Computed values

Task: estimate the r²SCAN result for vanadium- and nitrogen-doped tetragonal ZrO2 (space group P42/nmc) with V on 3.12% of the cation sites and N on 1.56% of the anion sites (no applied stress, one SQS realization with cell contents Zr31VO63N) (remark: not checked against measurements).
Answer: ⟨ε∞⟩ 5.17

Task: estimate the PBEsol result for Ca-doped monoclinic Hf0.75Zr0.25O2 (P21/c) with Ca on 6.25% of cation sites and charge-compensating vacancies on 3.12% of O sites (no applied stress, one SQS realization with cell contents Hf23Zr7Ca2O62) (remark: not checked against measurements).
Answer: ⟨ε∞⟩ 4.89